Computed values

BaSbO3 in Pm-3m (at 2 GPa) was studied in DFT-PBEsol, where its density of states within about 0.2 eV of the Fermi level equals 0.145 states/eV per atom, its shear modulus (Hill average) equals 76.62 GPa, its Young's modulus (Hill average) equals 195.7 GPa, its elastic constant C11 equals 270.5 GPa, its elastic constant C12 equals 84.37 GPa and its elastic constant C44 equals 67.26 GPa. Rb3OsSe4 in I4/mmm was studied in DFT-PBEsol, where its volume equals 30.4 Å³/atom.